Task: estimate the SOGGA result for AgAu3O4 in P-1 (P-1 order with 57% unlike pairs) (remark: doubtful: it includes the strain energy of another functional's geometry).
Answer: configurational energy relative to the ordered P-1 structure containing 46% unlike pairs -1.825 meV/atom